Benchmark for honeycomb layered Na3Co2SbO6

Curie-Weiss temperature: calculated: r2SCAN+U 26 K | measured: -10 K (approximate, high-temperature Curie-Weiss fit, magnetic susceptibility)